unpassivated germanium (100) in the p(2×2) tilted-dimer structure, surface Ge atom (bonded to 3 Ge, and to N of the adsorbate; 0.5 Å below the adsorbate-free surface's top heavy atom) beside intact adsorbed trisilylamine, coverage 0.78 per nm²; r²SCAN ΔSCF on r²SCAN+rVV10 geometries (remark: its lab check passed, but had no case like this; a 3p hole stands in for the 3d one; at best metastable, as a reacted form is lower); core-level Ge 3d5/2 binding energy (from the vacuum level of the adsorbate-free surface, calibrated to one measured line): 34.26 eV; core-level Ge 3d5/2 binding-energy shift (relative to the substrate's own line): 0.46 eV; initial-state part of the Ge 3d5/2 shift (relative to the substrate's own line): 0.36 eV; final-state (screening) part of the Ge 3d5/2 shift (relative to the substrate's own line): 0.10 eV